Computed values

At the r2SCAN level, a (110) slab of tiemannite (HgSe) (8.7 Å film) shows a surface energy γ of 0.16 J m-2.
According to optB88-vdW, In$_{2}$AlNSb$_{2}$(11$\bar{2}$0) surface [No. 156] (4.1 Å film) (remark: doubtful: it includes the strain energy of another functional's geometry) has a surface energy γ of 0.29 J m-2.
According to PBE, the (010) surface of ScInN2 [Pmmn] (9.0 Å film) (remark: doubtful: it includes the strain energy of another functional's geometry) has a surface energy γ of 0.74 J m-2.
At the SevenNet-l3i5 (machine-learned potential) level, Au$_{5}$CuSn$_{6}$(10$\bar{1}$0) surface [No. 164] (7.5 Å film) shows a surface energy γ of 0.35 J m-2.
According to PBE, the (010) surface of Ti2SO [Imm2] (9.2 Å film) (remark: doubtful: it includes the strain energy of another functional's geometry) has a surface energy γ of 1.69 J m-2.
According to r2SCAN, c-BN(110) surface (12.8 Å film) (remark: doubtful: it includes the strain energy of another functional's geometry) has a surface energy γ of 2.95 J m-2.
According to LDA, Al$_{2}$Cu(001) surface [No. 10] (19.6 Å film) (remark: doubtful: it includes the strain energy of another functional's geometry) has a surface energy γ of 1.19 J m-2.
According to PET-OMat-S (machine-learned potential), InAl$_{2}$P$_{3}$(11$\bar{2}$0) surface [No. 156] (7.9 Å film) has a surface energy γ of 0.72 J m-2.